DFT-PBEsol run on VIr8 intermetallic (I4/mmm), (100) surface plane, 8.1 Å thick film finished: work function = 4.94 eV